First-principles data

bilayer of α-In2Se3 (fourfold side up) on α-In2Se3 (fourfold side down) with its upper layer shifted 1/6 of the cell's long diagonal from AbBcA AcBbA stacking, sites lettered from the bottom, anions in capitals, AbBcA BaCcB is at 1/3 by r2SCAN+rVV10 (remark: not checked against measurements; a layer's own planes slip at some shifts, so it may keep its form only by symmetry) => E − E(AbBcA BaCcB) 57.66 meV per unit cell, interlayer spacing d (between the facing atomic planes) 3.400 Å, potential step ΔV (upper minus lower vacuum) 11.0 mV
bilayer of α-In2Se3-type Ga2Se3 (fourfold side up) on α-In2Se3-type Ga2Se3 (fourfold side down) in AbBcA AcBbA stacking, stacking written from the bottom layer up, anion sites capitalized by HSE06-D3(BJ) on r2SCAN+rVV10 geometries (remark: not checked against measurements; sensitive to the layer spacing, which this method didn't relax) => E − E(AbBcA BaCcB) 126.68 meV per unit cell
bilayer of α-In2Se3-type Ga2S3 (fourfold side up) on α-In2Se3-type Ga2S3 (fourfold side down) midway between AbBcA BaCcB and AbBcA CbAaC stacking, stacking written from the bottom layer up, anion sites capitalized by optB86b-vdW (remark: not checked against measurements; sensitive to the choice of valence shells) => E − E(AbBcA BaCcB) 15.72 meV per unit cell, interlayer spacing d (between the facing atomic planes) 3.189 Å